{"formula": "gas-phase dissociative electron attachment e⁻ + Ta(OMe) → Ta⁻ + OCH3", "xc": "CCSD(T)//ωB97X-D3(BJ)", "remark": "not checked against measurements; spin-contaminated; an atom's spin-orbit lowering may be too small", "thermochemical reaction threshold ΔE(0 K) [eV]": 4.46}